Computed values

HSE06-D3(BJ)//r²SCAN+rVV10 gives the etch reaction MgF2(s) + 2 H2(g) → MgH2(g) + 2 HF(g) of bulk MgF2 (P42/mnm) (remark: only r2SCAN+rVV10 has a lab check's verdict) an overall reaction energy per atom removed of 7.39 eV.

DFT (r2SCAN) gives an excess Ti atom in non-crystalline W$_{2}$C (relaxed from the largest voids, site-averaged) (remark: this method missed its lab check; a learned potential made the glass; the glass settled further at some sites; other atoms move most in some hops; some hops end in hardly any well; single hops understate the barrier to diffusion) a barrier of the easiest single hop of 3.21 eV and a solution energy at the easiest hop's saddle (against bulk Ti) of 2.31 eV.

ωB97X-D3(BJ) predicts that the pre-reactive complex of the abstraction RuOF$_{4}$ + CH$_{3}$ → RuOF$_{3}$ + CH$_{3}$F in the gas phase (multiplicity = 2) has a Ru-F distance (bond that the reaction breaks) of 1.84 Å, a Ru-F Mayer bond order (bond that the reaction breaks) of 0.83, a C-F distance (bond that the reaction forms) of 2.88 Å and a C-F Mayer bond order (bond that the reaction forms) of 0.00.

DFT-PBEsol gives La-doped polar orthorhombic Hf$_{0.5}$Zr$_{0.5}$O$_{2}$ (Pca2₁) with La on 12.5% of cation sites and charge-compensating vacancies on 3.12% of O sites (cell and ions relaxed to zero stress, single Hf$_{14}$Zr$_{14}$La$_{4}$O$_{62}$ SQS cell) (remark: not checked against measurements) a mean optical permittivity of 5.22.

DFT (r2SCAN) predicts that the (Sc$_{\mathrm{Hf}}$–H$_{\mathrm{i}}$) defect complex in ordered Hf$_{0.5}$Zr$_{0.5}$O$_{2}$ (Pc) (polar orthorhombic phase, Hf and Zr in alternate (001) planes, charge 0, C1 symmetry, atom: the defect's H, with 1 O, 1 Sc and 1 Zr as neighbours) has a distance H···O (to the nearest acceptor that the O-H faces) of 2.07 Å, a distance O···O (to the nearest acceptor that the O-H faces) of 2.75 Å and an angle O-H···O (to the nearest acceptor that the O-H faces) of 126 degrees.

r²SCAN-D4/SMD//B3LYP-D4 with no outer waters gives the aqueous conversion of [VO(C6H5O2)(OH)(H2O)2]⁺ (distorted octahedral, singlet, ligand bound by 1 phenolic O and 1 phenolic OH, protonated at coordinated phenolic O) to [VO2(C6H6O2)(H2O)3]⁺ (octahedral, singlet, ligand bound by 1 phenolic OH, protonated at coordinated phenolic O and phenolic O) (balanced by liquid water; ligand, in any protonation state: catecholate) (remark: not checked against measurements) a standard Gibbs energy change at 25 °C of 53.0 kJ/mol.

LAK on r²SCAN geometries predicts that an O atom (neighbours Ga at 1.86 Å (which has 4 O), Ga at 1.87 Å (3 O), Ga at 1.99 Å (4 O); 3.68 Å from the defect) at an O vacancy holding one H (charge 0; as H on metal; the missing O was bonded to 1 In and 2 Ga; nearest metals In at 1.9 Å, Ga at 2.0 Å, Ga at 2.3 Å, Ga at 3.2 Å and Ga at 3.6 Å) in a-In-Ga-O (cation ratio In:Ga = 1:5) (remark: a learned potential made the glass; this form is never the stable one in HSE06) has a net s spin on the atom (in its PAW sphere) of 0.009 electrons and a net p spin on the atom (in its PAW sphere) of 0.085 electrons.

DFT (LDA) gives monolayer ZrSe$_{2}$ on monolayer GaSe (parallel, AbbA BcA stacking) (stacking order: bottom → top, anions: uppercase, in-plane lattices: strained to match) (remark: not checked against measurements) an interlayer spacing between the facing atomic planes of 2.950 Å, an electrostatic potential step (vacuum above minus below) of -144.1 mV, an interlayer shear mode of rigid layers of 16.3 cm-1 and an interlayer breathing mode of rigid layers of 32.3 cm-1.

hybrid DFT (HSE06) predicts that Pt$_{\mathrm{i}}$ migration in Ge-I (path: the lowest for long-range travel, charge 0) has a migration barrier of 0.46 eV.

PBE0-D3(BJ) on r²SCAN+rVV10 geometries predicts that the reaction B-O + HF → B-F + H-O of one molecule with one B-O bond in BPSG with an atomic ratio B:P:Si = 3:2:14 (modeled as Si$_{28}$B$_{6}$P$_{4}$O$_{75}$) (at one 1.36 Å bond of the attacked BO3 unit, selected for low transition-state energy, the leaving O bridging 1 B and 1 Si at an angle of 139°) (remark: the same calculation in r2SCAN+rVV10 missed its lab check on reaction energies; the glass is a bond-switching model; the attacked bond doesn't fully break) has a reaction energy (from the free gas and the empty glass, negative if favourable) of -0.21 eV.

rev-vdW-DF2 gives an ordered monolayer of the carboxylic acid C9H18O2 (R-COOH → RCOO* + H*, R = octyl, H* on a surface anion) on unmodified HfO$_{2}$(001) in the monoclinic phase (2.53 molecules per square nanometre, with 2 in the computational cell) (remark: this kind of calculation missed its lab check; such tilts were far too large; includes a rearrangement of the surface) a mean tilt of the tails from the surface normal of 68 degrees.

ωB97M-V//PBE0-D3(BJ) predicts that the gas-phase reaction Nb(CH3O)5 → Nb(CH3O)3(HCHO) + CH3OH (remark: this method missed its lab check on main-group barriers) has an activation enthalpy at 298 K (one step) of 176.8 kJ/mol.